Calculated properties

Compound, Symmetry, System, Functional, Result
CaCu7O12, Im-3, "neutral N interstitial, 40-atom cell", r²SCAN, density of states within about 0.4 eV of the Fermi energy 0.383 states/eV per atom
NiMnSe3, #148, -, rMS-RPBEl, net spin moment 0.46 Bohr magnetons per atom